Computed values

formula & space group & functional & remark & top optical phonon [cm⁻¹] \\
\hline
CoPd2Ni5 & Cmmm & PET-OMat-S (machine-learned potential) & without LO-TO splitting & 279 \\